First-principles data

## orthorhombic Pb₂MgSbAs (space group Cmc2₁, #36)
PET-OMat-S (machine-learned potential) results
remark: without LO-TO splitting
maximum zone-center phonon frequency (no LO-TO splitting): 225 1/cm

## tetragonal Mg₆CdAl (space group P4/mmm, #123)
PET-OMAD-S (machine-learned potential) results
remark: without LO-TO splitting
maximum zone-center phonon frequency (no LO-TO splitting): 267 1/cm

## Cu3AgZn2Si2Se8 (space group C2)
PET-OMAD-S (machine-learned potential) results
remark: without LO-TO splitting
maximum zone-center phonon frequency (no LO-TO splitting): 404 1/cm

## InGaMgO4 (space group R3m)
GGA-PBEsol results
remark: without LO-TO splitting
maximum zone-center phonon frequency (no LO-TO splitting): 646 1/cm